Q: What does DFT (r2SCAN) give for AgO₆ScSi₂ (C2/c)?
A: The net spin moment is 0.00 μ_B/atom.

Task: estimate the r2SCAN+rVV10 result for CuNOF4 (Cc).
Answer: net spin moment 0.00 μ_B/atom